Task: estimate the rev-vdW-DF2 result for the band of the Si-O stretch of OH bonded to Si (mixed with the bend of OH bonded to Si; motion of the slab's own bonds; the lower in wavenumber of 2 such; one mode per cell) at the reacting site after the step Zr-O-H* + HfCl4 → Zr-O-HfCl3* + HCl (earlier: ZrCl4 binds at O-H and loses Cl as HCl, then H2O replaces the grafted group's Cl with OH, releasing HCl (three times)) on α-cristobalite SiO2(101) surface with 4.9 single silanol groups per nm² (1.6 nm² supercell) (remark: the product may have lower forms).
Answer: mean internuclear distance r of the bonds taking part in the stretch 1.640 Å